compound, symmetry, system, functional, energy relative to the C2 order with 40% unlike pairs [meV/atom], density of states within about 0.4 eV of the Fermi level [states/eV per atom]
Al1 In3 Sc1 Te6 Y1, C2, "C2 site ordering, fraction of unlike pairs = 53%", r²SCAN, 51.12, 0.285